DFT results

PBEsol+DMFT gives manganese vanadium selenide (MnVSe3) (P2_1/m) (biaxially strained by +2.25% in the (001) plane, cell otherwise fixed) a largest long-lived d-shell local moment in the paramagnetic state of 3.851 μ_B and a largest instantaneous d-shell moment m_inst of 3.979 μ_B. DFT-PBEsol gives In2Ge2O7 (Fd-3m) (+0.75% biaxial strain in the (111) plane) an energy relative to the unstrained structure of 0.942 meV/atom and a mean in-plane stress (negative in compression) of 2.130 GPa. MACE-MPA-0 (machine-learned potential) predicts that stannite copper manganese tin sulfide (I-42m) (-1% strain applied along the [001] axis) has a cell volume per atom of 21 Å^3/atom. DFT-r2SCAN gives Sc2O3 (Pbca) (+1.2% biaxial strain in the (100) plane) a hole eff. mass (directional harmonic avg.) of 1.493 m0, an energy relative to the unstrained structure of 3.213 meV/atom and a mean in-plane stress (negative in compression) of 3.674 GPa. MACE-MPA-0 (machine-learned potential) gives Sc2PtCu2 intermetallic (I4/mmm) a cell volume per atom of 16 Å^3/atom. DD-r²SCANH predicts that HgB2C8N8 (P-3m1) (on the lattice of ZnB2C8N8) has a calculated direct band gap of 8.360 eV. rVV10 predicts that C6H4BrNO3 (P2_1/c) (at p = 3 GPa) has an effective mass of electrons of 1.46 m0. DFT-r2SCAN predicts that CrMoPt2Ni12 intermetallic (Cmmm) has a calculated band gap of 0.0 eV. BEEF-vdW gives Mg2FeTaN4 (P2/m) (remark: not the ground state) a density of states within about 0.4 eV of the Fermi energy of 0.414 states/eV per atom and a highest spin magnetic moment among all atomic sites of 0.941 μ_B. HSE06+D3(BJ) predicts that C26H17F2NO4 (P-1) (at p = 4 GPa) (remark: doubtful: the cell isn't fully relaxed; without LO-TO splitting) has a highest-frequency Γ mode without LO–TO splitting of 3325 cm⁻¹. SevenNet-l3i5 (machine-learned potential) gives Fe3Al2Si (P-3m1) (+1% biaxial strain in the (0001) plane) an energy relative to the unstrained structure of 3.300 meV/atom and a mean in-plane stress (negative in compression) of 4.678 GPa. DFT (LDA) gives MgCu2GeSe4 (I-4) a median energy of optical excitations of 2.348 eV.